{"compound": "WMo2", "space_group": "Fmmm", "system": "(001) surface plane, 6.7 Å slab", "method": "DFT-LDA", "remark": "doubtful: it includes the strain energy of another functional's geometry", "surface formation energy [J/m²]": 3.36}
{"compound": "Al3AsSb2", "space_group": "P3m1", "method": "DFT (PBE)", "theoretical band gap [eV]": 0.34}
{"compound": "Mg4Zn2CdO7", "space_group": "C2/m", "method": "r2SCAN meta-GGA", "theoretical band gap [eV]": 2.29}
{"compound": "TiRuO3", "space_group": "R3c", "method": "DFT (PBEsol)", "electron effective mass [m_0]": 1.07}
{"compound": "ZnCdIn4S8", "space_group": "F-43m", "method": "revTPSS", "remark": "doubtful: it includes the strain energy of another functional's geometry", "formation energy [eV atom⁻¹]": -0.62}
{"compound": "RuNi", "system": "(110) thin film, roughly 9 Å in thickness, corresponding to a {100} face of the cubic parent", "method": "revPBE", "density of states within about 0.2 eV of the Fermi energy [states/eV per atom]": 1.601}
{"compound": "Hf2SnGeO8", "space_group": "Cmmm", "system": "neutral Ge-on-Hf antisite defect (Ge_Hf), supercell of 24 atoms", "method": "DFT (PBE)", "theoretical maximum gap around the Fermi energy [eV]": 1.620, "theoretical E_gap (HOMO-LUMO) [eV]": 1.620}
{"compound": "TiMoSe2Te2", "space_group": "P-6m2", "system": "Se-site As (As_Se), biaxially strained by -0.8% in the ordered crystal's own (0001) plane, 1 out of 8", "method": "DFT-LDA", "remark": "doubtful: it includes the strain energy of another functional's geometry", "ΔE_sub [eV]": 1.14}
{"compound": "Zn4TeS3", "space_group": "P-43m", "method": "DFT (PBEsol)", "mean atomic volume [Å3/atom]": 21.3}
{"compound": "WMoAl10", "space_group": "P312", "system": "neutral W-on-Al antisite defect (W_Al) (site 5 of 5), relative to the pure elements, supercell of 36 atoms", "method": "DFT (PBE)", "defect formation energy [eV]": 1.28}
{"compound": "Fe3Ru", "space_group": "Imm2", "method": "DFT (PBEsol)", "theoretical band gap [eV]": 0.00}
{"compound": "In3GaAs2Sb2", "space_group": "Pm", "system": "neutral In vacancy (site 1 of 3), 32-atom cell, from the pure elements", "method": "MACE-MPA-0 (machine-learned potential)", "defect formation energy [eV]": 1.21}